Within DFT-PBEsol, Zr incorporated on the Mo sublattice (Zr_Mo) in tetragonal MoSi₂ (I4/mmm, no. 139) (remark: not checked against measurements) is found to have a formation energy relative to that of Zr's most stable site (extreme Mo-rich limit, where a native defect costs no energy) of 2.66 eV, a formation energy relative to that of Zr's most stable site (extreme Si-rich limit, where a native defect costs no energy) of 0.00 eV and a formation energy relative to that of Zr's most stable site (chemical potentials midway between their two extremes) of 0.00 eV. Within DFT-r2SCAN, a missing Si atom close to the Si₄O₅N₂/Si(001) heterointerface (5.0 Å into the Si from interface 2, at a site bonded to 4 Si) (remark: one site in one model; the defect moves or rebonds away from this site; a nearby site is lower; a lower state of another sort isn't counted; the carrier is trapped on other atoms nearby; the same calculation in HSE06 missed its lab check) is found to have an effective correlation energy U (charge -1) of 0.94 eV. the silicon adatom on the mixed ruthenium–silicon termination of CsCl-type RuSi(211) (ideal cut) was studied in DFT-PBEsol (remark: the same calculation in r2SCAN missed its lab check on pure metals' adatoms; this ideal face wouldn't be stable in equilibrium), where its migration barrier (along [01-1]) equals 1.54 eV and its migration barrier (across [01-1]) equals 1.16 eV. the reaction cyclo[C(CH2CH3)CH2CH2CHCHCH]* → cyclo[C(CH2CH3)CH2CHCHCHCH]* + H* on Ru(10-15) was studied in harmonic transition-state theory on RPBE//rev-vdW-DF2, where its log10 of the forward rate constant in s⁻¹ (200 °C) equals 9.1, its log10 of the forward rate constant in s⁻¹ (300 °C) equals 9.7, its log10 of the forward rate constant in s⁻¹ (400 °C) equals 10.2, its log10 of the backward rate constant in s⁻¹ (300 °C, per site at unit coverages) equals 7.2 and its log10 of the reaction probability per collision from the gas (300 °C) equals 0.0. the gas-phase protolysis Pt(MeCp)(CH3)3 + N2H4 → Pt(NH2NH)(MeCp)(CH3)2 + CH4 was studied in transition-state theory with Eckart tunneling on PBE0-D3(BJ)//ωB97X-D3(BJ) (remark: the same calculation in ωB97M-V missed its lab check on rates), where its log10 of the rate constant in cm³ molecule⁻¹ s⁻¹ (100 °C, high-pressure limit) equals -37.8, its log10 of the rate constant in cm³ molecule⁻¹ s⁻¹ (200 °C, high-pressure limit) equals -33.3, its log10 of the rate constant in cm³ molecule⁻¹ s⁻¹ (300 °C, high-pressure limit) equals -30.1 and its log10 of the rate constant in cm³ molecule⁻¹ s⁻¹ (400 °C, high-pressure limit) equals -27.9. Within HSE06 on r2SCAN geometries, an In atom (neighbours O at 2.09, 2.10, 2.12 and 2.40 Å; nearest metal Ga at 3.17 Å; 2.31 Å from the defect) with the most spin in its sphere at an O vacancy (charge +1; the missing O was bonded to 3 In; nearest metals In at 2.2 Å, In at 2.3 Å, In at 3.0 Å, Zn at 3.2 Å and In at 3.7 Å) in low-density a-InGaZnO₄ (ρ = 4.75 g/cm³) (remark: not checked against measurements; a learned potential made the glass; this method's Ga and In couplings were 30 to 70% too small in two measured radicals; the isotropic part lacks core polarization; this form is never the stable one in HSE06) is found to have an isotropic ¹¹⁵In hyperfine coupling of 2168 MHz, a principal ¹¹⁵In hyperfine value (smallest in size) of 2125 MHz, a principal ¹¹⁵In hyperfine value (middle in size) of 2130 MHz and a principal ¹¹⁵In hyperfine value (largest in size) of 2249 MHz. A Mo atom (in F5Mo; bonded to 5 F, and to Rh of the surface) of the adsorbed product of the step MoF6 → MoF5* + F* on bare (111)-oriented rhodium surface (coverage 1.01 per nm²) was studied in r2SCAN ΔSCF on r2SCAN+rVV10 geometries (remark: its lab check passed, but had no case like this; its calibration, in a metal, may not carry over; the product may have lower forms; less sure for a transition metal in a compound), where its core-level Mo 3d5/2 binding energy (from the Fermi level, calibrated to one measured line) equals 230.41 eV. An O atom (bonded to 1 Ga and 3 Zn; 2.76 Å from the defect) at an O vacancy (charge +2; the missing O was bonded to 2 Ga and 2 Zn; nearest metals Zn at 2.4 Å, Ga at 2.4 Å, Zn at 2.5 Å, Ga at 3.0 Å and Zn at 3.1 Å) in amorphous In-Ga-Zn-O (In:Ga:Zn = 1:3:6) was studied in DFT-r2SCAN (remark: such values missed their lab check; a learned potential made the glass; the sign means little, as η is near 1), where its quadrupole coupling C_Q of ¹⁷O equals -2.98 MHz and its field-gradient asymmetry η equals 0.92. Within r2SCAN+rVV10, polar orthorhombic HfO₂ (space group 29) with cation-site La at 12.5% and compensating O vacancies on 3.12% of the O sublattice ((001) film at 0% biaxial strain, one quasi-random Hf28La4O62 cell, single domain, axis 1 the long one and 3 along the polarization as counted from fluorite) (remark: not checked against measurements) is found to have a piezoelectric constant d33,f of a clamped film (along its normal) of -1.77 pm/V. wurtzite ZnO alloyed with Mg at 33.3% of the cation sites ((0001) film at 0% biaxial strain, one quasi-random Zn32Mg16O48 cell) was studied in r2SCAN+rVV10 (remark: not checked against measurements), where its lattice constant a equals 3.239 Å and its lattice constant c equals 5.158 Å. the dissociation of [FeCl₂(H₂O)₄]⁺ into [FeCl₂(OH)(H₂O)₂], H₂O and H⁺ in water was studied in LC-ωPBE-D3(BJ)/SMD//B3LYP-D4 with no outer waters and a literature proton hydration energy (remark: the same calculation in ωB97M-V/SMD missed its lab check; the method's mean absolute error on like measurements is 4.1 log units), where its pKa at 25 °C equals 0.1. the gas-phase reaction e + RuCl(CO)₃ → CO⁺ + RuCl(CO)₂ + 2e was studied in r2SCAN-D4//ωB97X-D3(BJ) (remark: not checked against measurements), where its thermochemical threshold energy at 0 K equals 15.11 eV.